Computed values

A substitutional Os impurity at the Si site in alpha-quartz silicon dioxide (charge +1, spin 1/2, about C2 symmetry, nucleus: Os with 4 O at 1.80 to 1.83 Å, part of the defect and with the most spin) was studied in hybrid DFT (HSE06) (remark: transition-metal guests' couplings missed their lab check; much of the isotropic part may be the PAW potential's error; the PAW potential made test molecules' isotropic parts too large; the orbital term is left out, and may be large; the isotropic part lacks core polarization; in a test radical the isotropic part was over 25% off the all-electron value), where its principal ¹⁸⁹Os hyperfine coupling constant (smallest in magnitude) equals -350 MHz, its ¹⁸⁹Os A-tensor principal component (middle by magnitude) equals -441 MHz and its principal ¹⁸⁹Os hyperfine coupling constant of largest magnitude equals -617 MHz.

Within hybrid DFT (HSE06), an Os interstitial in diamond cubic elemental silicon (Fd-3m) (charge -1, spin 1/2, about D2d symmetry, nucleus: Os with 10 Si at 2.46 to 2.71 Å, part of the defect and with the most spin) (remark: transition-metal guests' couplings missed their lab check; much of the isotropic part may be the PAW potential's error; the PAW potential made test molecules' isotropic parts too large; the orbital term is left out, and may be large; the isotropic part lacks core polarization; in a test radical the isotropic part was over 25% off the all-electron value) is found to have a principal ¹⁸⁹Os hyperfine coupling constant (smallest in magnitude) of -118 MHz, a ¹⁸⁹Os A-tensor principal component (middle by magnitude) of -118 MHz and a principal ¹⁸⁹Os hyperfine coupling constant of largest magnitude of -206 MHz.